DFT results

crystal & space group & method & result \\
\hline
Pd2PtZn9 & P-1 & DFT (r2SCAN) & electric field gradient (EFG) V_zz at platinum nuclei -8.85 ×10²¹ V/m²; EFG asymmetry parameter η at the Pt site 0.88 \\
La2IrAuGa & P21/m & DFT (r2SCAN) & electric field gradient (EFG) V_zz at iridium nuclei -30.7 ×10²¹ V/m²; EFG asymmetry parameter η at the Ir site 0.95; absolute value of eQV_zz/h at the iridium nucleus 605 MHz; highest Ir NQR frequency 345 MHz; electric field gradient (EFG) V_zz at gold nuclei 21.5 ×10²¹ V/m²; EFG asymmetry parameter η at the Au site 0.10 \\
Nb14IrPd & Cmmm & DFT (r2SCAN) & electric field gradient (EFG) V_zz at iridium nuclei 24.8 ×10²¹ V/m²; EFG asymmetry parameter η at the Ir site 0.27; absolute value of eQV_zz/h at the iridium nucleus 489 MHz; highest Ir NQR frequency 247 MHz \\
Y2PtAl & P21/m & DFT (r2SCAN) & electric field gradient (EFG) V_zz at platinum nuclei 32.1 ×10²¹ V/m²; EFG asymmetry parameter η at the Pt site 0.34 \\
Cr2CoIr & I4/mmm & DFT (r2SCAN) & electric field gradient (EFG) V_zz at iridium nuclei 6.50 ×10²¹ V/m²; EFG asymmetry parameter η at the Ir site 0.39; absolute value of eQV_zz/h at the iridium nucleus 128 MHz; highest Ir NQR frequency 65.7 MHz \\
LaAuSi2 & Cmcm & DFT (r2SCAN) & electric field gradient (EFG) V_zz at gold nuclei -10.1 ×10²¹ V/m²; EFG asymmetry parameter η at the Au site 0.45 \\
La2Pd2Pt & Immm & DFT (r2SCAN) & electric field gradient (EFG) V_zz at platinum nuclei -33.9 ×10²¹ V/m²; EFG asymmetry parameter η at the Pt site 0.90 \\
La10GaSi5 & C2 & DFT (r2SCAN) & electric field gradient (EFG) V_zz at gallium nuclei 4.17 ×10²¹ V/m²; EFG asymmetry parameter η at the Ga site 0.54; absolute value of eQV_zz/h at the gallium nucleus 17.2 MHz; highest Ga NQR frequency 9.02 MHz \\
Pd2Pt5Ga & Pbam & DFT (r2SCAN) & electric field gradient (EFG) V_zz at palladium nuclei 2.34 ×10²¹ V/m² \\
Y2Pt2Zn15 & R-3m & DFT (r2SCAN) & electric field gradient (EFG) V_zz at platinum nuclei 3.82 ×10²¹ V/m²; EFG asymmetry parameter η at the Pt site 0.00 \\
Mg8Pt2Cu & Immm & DFT (r2SCAN) & electric field gradient (EFG) V_zz at platinum nuclei -2.31 ×10²¹ V/m²; EFG asymmetry parameter η at the Pt site 0.05 \\
Pt2Ga5 & C2/c & DFT (r2SCAN) & electric field gradient (EFG) V_zz at platinum nuclei 13.5 ×10²¹ V/m²; EFG asymmetry parameter η at the Pt site 0.46 \\
Pd4Au4In & I4/mmm & DFT (r2SCAN) & electric field gradient (EFG) V_zz at gold nuclei 5.97 ×10²¹ V/m²; EFG asymmetry parameter η at the Au site 0.04 \\
MgHfPt2 & Cmcm & DFT (r2SCAN) & electric field gradient (EFG) V_zz at hafnium nuclei -9.94 ×10²¹ V/m² \\
La2PtCu3Ga4 & P-4m2 & DFT (r2SCAN) & electric field gradient (EFG) V_zz at platinum nuclei -2.32 ×10²¹ V/m²; EFG asymmetry parameter η at the Pt site 0.00 \\
NiPd2Pt & P4mm & DFT (r2SCAN) & electric field gradient (EFG) V_zz at platinum nuclei 1.26 ×10²¹ V/m²; EFG asymmetry parameter η at the Pt site 0.00 \\